Calculated properties

- O vacancy with 2 N in place of 2 O beside it near the interface of amorphous HfO₂ on amorphous In₂O₃, 0.6 Å into the amorphous In2O3 from interface 1: HSE06 hybrid DFT (remark: one site in one model; a metastable level; the glass itself may hold the carrier; includes a wider rearrangement of the stack; an unsure charge correction; this method missed its lab check) thermodynamic charge-state transition energy (+6/+5) measured from the valence band top of amorphous In₂O₃ 1.83 eV